Simulation summary

VASP (PBEsol) run on GaSb doped to 10^20 cm⁻³ with zinc, grown at 700 °C in 10^−1 bar of hydrogen with the anion chemical potential a fraction 0.75 of the way from the anion-poor to the anion-rich limit, and subsequently annealed at 400 °C finished: base-10 logarithm of the hole concentration per cm³ = 20.00, acceptor level above the valence band maximum = 0.0105 eV, log10 concentration at the solubility limit (at./cm³) = 20.75, thermodynamic supersaturation = -0.531 eV
VASP (PBEsol with hybrid band edges) run on GaAs doped to 10^20.21 cm⁻³ with zinc, grown at 1000 °C in 10^−1 bar of hydrogen with the anion chemical potential a fraction 0.77 of the way from the anion-poor to the anion-rich limit, and subsequently annealed at 475 °C finished: base-10 logarithm of the hole concentration per cm³ = 20.16, acceptor level above the valence band maximum = 0.0223 eV, log₁₀(compensating charge density/cm⁻³) = 19.15, thermodynamic supersaturation = -0.112 eV
HSE (25% exact exchange in Si, 33% in Ge) defect energies in mass action run on 10^18.6 cm⁻³ B-doped silicon grown at a temperature of 1150 °C finished: base-10 logarithm of the hole concentration per cm³ = 18.60, log10 concentration at the solubility limit (at./cm³) = 19.59, thermodynamic supersaturation = -0.374 eV
VASP (PBEsol with hybrid band edges) run on boron-doped 4H-SiC with a doping concentration of 10^20.15 cm⁻³, grown at 1600 °C and anion share 1 finished: base-10 logarithm of the hole concentration per cm³ = 14.78, thermodynamic supersaturation = 0.782 eV
VASP (PBEsol with hybrid band edges) run on crystal of WS2 grown at anion share 0.6 and a temperature of 1100 °C, with tantalum doping of 10^20.54 per cm³ finished: base-10 logarithm of the hole concentration per cm³ = 20.54, acceptor level above the valence band maximum = 0.203 eV, thermodynamic supersaturation = -0.0210 eV
VASP (PBEsol with hybrid band edges) run on 900 °C-grown Si_(1−x)Ge_x:Ga (x = 35%, Ga concentration 10^19.5 cm⁻³) finished: base-10 logarithm of the hole concentration per cm³ = 19.50, log10 concentration at the solubility limit (at./cm³) = 20.02, thermodynamic supersaturation = -0.253 eV
HSE (33% exact exchange) defect energies in mass action run on SnS, doped with 10^19.55 cm⁻³ Na, grown at 500 °C with anion share 1 finished: base-10 logarithm of the hole concentration per cm³ = 19.57, log₁₀(compensating charge density/cm⁻³) = 15.16, thermodynamic supersaturation = -0.0736 eV
VASP (PBEsol) run on Ge, doped with 10^17.9 cm⁻³ Ga, grown at 750 °C finished: base-10 logarithm of the hole concentration per cm³ = 18.81, acceptor level above the valence band maximum = 0.00790 eV, log10 concentration at the solubility limit (at./cm³) = 20.87, thermodynamic supersaturation = -1.16 eV
HSE (33% exact exchange) defect energies in mass action run on crystal of CdTe grown at anion share 1 and a temperature of 650 °C, with lithium doping of 10^16.9 per cm³ finished: base-10 logarithm of the hole concentration per cm³ = 16.92, log₁₀(compensating charge density/cm⁻³) = 14.38, thermodynamic supersaturation = -0.808 eV
HSE06 defect energies in mass action run on gallium-doped 4H-SiC with a doping concentration of 10^18.5 cm⁻³, grown at 1525 °C and anion share 0.8 finished: base-10 logarithm of the hole concentration per cm³ = 16.60, log₁₀(compensating charge density/cm⁻³) = 14.05, log10 concentration at the solubility limit (at./cm³) = 18.17, thermodynamic supersaturation = 0.223 eV
VASP (PBEsol with hybrid band edges) run on crystal of WSe2 grown at anion share 0.76 and a temperature of 1100 °C, with niobium doping of 10^19.8 per cm³ finished: base-10 logarithm of the hole concentration per cm³ = 19.00, acceptor level above the valence band maximum = 0.139 eV, thermodynamic supersaturation = -0.692 eV
VASP (PBEsol with hybrid band edges) run on SnS with 30% SnSe, doped with 10^19.82 cm⁻³ Na, grown at 700 °C with anion share 1 and 10^−2.5 bar of hydrogen, annealed at 275 °C (remark: hydrogen from H2 or its compound with the anion, whichever gives it the lower chemical potential) finished: base-10 logarithm of the hole concentration per cm³ = 19.98, log₁₀(compensating charge density/cm⁻³) = 15.41, log10 concentration at the solubility limit (at./cm³) = 20.52, thermodynamic supersaturation = -0.298 eV
HSE06 defect energies in mass action run on aluminum-doped 4H-SiC with a doping concentration of 10^17.2 cm⁻³, annealed at 1200 °C after growth at 1300 °C, an anion share of 1 and a hydrogen pressure of 10^−1 bar (remark: hydrogen from H2 or its compound with the anion, whichever gives it the lower chemical potential) finished: base-10 logarithm of the hole concentration per cm³ = 16.52, log10 concentration at the solubility limit (at./cm³) = 18.82, thermodynamic supersaturation = -0.989 eV
VASP (PBEsol with hybrid band edges) run on InP, doped with 10^16.7 cm⁻³ Mg, grown at 1000 °C with anion share 0.4 finished: base-10 logarithm of the hole concentration per cm³ = 16.68, log₁₀(compensating charge density/cm⁻³) = 15.03, log10 concentration at the solubility limit (at./cm³) = 20.10, thermodynamic supersaturation = -0.967 eV
Our DFT code (r2SCAN) run on crystal of SnO grown at anion share 1 and a temperature of 545 °C, with sodium doping of 10^19.6 per cm³ finished: base-10 logarithm of the hole concentration per cm³ = 19.62, acceptor level above the valence band maximum = 0.0606 eV, log₁₀(compensating charge density/cm⁻³) = 13.01, thermodynamic supersaturation = -0.0778 eV
Our DFT code (r2SCAN) run on crystal of ZnTe grown at anion share 0.3 and a temperature of 1000 °C, with phosphorus doping of 10^19.3 per cm³ finished: base-10 logarithm of the hole concentration per cm³ = 19.30, thermodynamic supersaturation = -0.583 eV